First-principles data

| Compound | Case | Method | Remark | Shortest edge of the pseudocubic cell [Å] | Middle edge of the pseudocubic cell [Å] | Longest edge of the pseudocubic cell [Å] |
|---|---|---|---|---|---|---|
| m-phase Hf0.5Zr0.5O2 with P21/c symmetry | clamped to the polar phase's (001) plane at -2% biaxial strain, in its own lowest orientation, one quasi-random Hf16Zr16O64 cell | LDA | not checked against measurements | 4.897 | 5.094 | 5.307 |
| monoclinic (P21/c) HfO2 with Y on 12.5% of the cation sites and F on 6.25% of the anion sites | stress-free, one quasi-random Hf28Y4O60F4 cell | r2SCAN | not checked against measurements | 5.176 | 5.204 | 5.339 |